{"formula": "gas-phase dissociation GaCl(NEt2)⁻ → GaCl⁻ + NEt2", "xc": "ωB97M-V//ωB97X-D3(BJ)", "remark": "not checked against measurements", "ΔE of dissociation at 0 K [eV]": 2.97}
{"formula": "gas-phase dissociation In(OAc)3⁺ (rearranged) → In(OAc)2 + OAc⁺ (rearranged)", "xc": "ωB97M-V//ωB97X-D3(BJ)", "remark": "not checked against measurements", "ΔE of dissociation at 0 K [eV]": 2.21}
{"formula": "the gas-phase dissociation AlMe(NEt2)⁺ → Al(NEt2) + CH3⁺", "xc": "ωB97M-V//ωB97X-D3(BJ)", "remark": "not checked against measurements", "ΔE of dissociation at 0 K [eV]": 5.73}
{"formula": "gas-phase dissociation AsHPh⁻ → AsH⁻ + Ph", "xc": "ωB97M-V//ωB97X-D3(BJ)", "remark": "not checked against measurements", "ΔE of dissociation at 0 K [eV]": 3.42}
{"formula": "the gas-phase dissociation Sb(OMe)3⁺ → Sb(OMe)2⁺ + OCH3", "xc": "ωB97M-V//ωB97X-D3(BJ)", "remark": "not checked against measurements", "ΔE of dissociation at 0 K [eV]": 1.08}
{"formula": "fragmentation pathway [SiO(OH)₂]⁺ → Si(OH)₂ + [O]⁺ (gas phase)", "xc": "ωB97M-V//ωB97X-D3(BJ)", "remark": "not checked against measurements", "ΔE of dissociation at 0 K [eV]": 9.06}
{"formula": "fragmentation of gaseous MoF₄Cl⁺ to MoF₃Cl⁺ and a neutral F atom", "xc": "ωB97M-V//ωB97X-D3(BJ)", "remark": "not checked against measurements", "ΔE of dissociation at 0 K [eV]": 3.26}
{"formula": "gas-phase dissociation Mo(NtBu)2F2⁺ → Mo(NtBu)2F + F⁺", "xc": "ωB97M-V//ωB97X-D3(BJ)", "remark": "not checked against measurements", "ΔE of dissociation at 0 K [eV]": 14.56}